Compound & Symmetry & Case & Theory & Remark & Formation energy with Fermi level in mid gap [eV] \\
\hline
Ta2FePtSn2 & I-42d, no. 122 & Pt monovacancy (V_{Pt}), in the growth that favours it most & r²SCAN with HSE06 band edges & further charges may be stable & 2.62 \\
Mg2Cd3TeS4 & I-4m2, no. 119 & In on the Cd site (In_{Cd}), site 4e at 0 0 0.19, in the growth that favours it most & r²SCAN+rVV10 with HSE06 band edges & further charges may be stable & 0.08 \\
MgTa2O6 (magnesium tantalate) & Pbcn, no. 60 & Li on the Mg site (Li_{Mg}), in the growth that favours it most & r²SCAN with HSE06 band edges & further charges may be stable & 0.48 \\
zinc-blende GeSi & F-43m & interstitial Zn, in the growth that favours it most & r²SCAN with HSE06 band edges & further charges may be stable & 2.54 \\
CuHgSeBr & Pmma, no. 51 & F on the Se site (F_{Se}), in equilibrium with the phases into which the crystal would decompose & r²SCAN+rVV10 with HSE06 band edges & - & 1.13 \\
AgIn2PSe2 & I-4m2 & Ag on In's site, in the growth that favours it most & r²SCAN+rVV10 with HSE06 band edges & further charges may be stable & 1.64 \\
Bi2Te3 (bismuth(III) telluride) & C2/m, no. 12 & Bi monovacancy (V_{Bi}), site 4i at 0.02 0 0.29, in the growth that favours it most & r²SCAN+rVV10 with HSE06 band edges & - & 0.47 \\
ZnAu2F8 & P2_1/c, no. 14 & Cl on the F site (Cl_{F}), site 4e at 0.44 0.7 0.28, in the growth that favours it most & r²SCAN with HSE06 band edges & - & 1.11 \\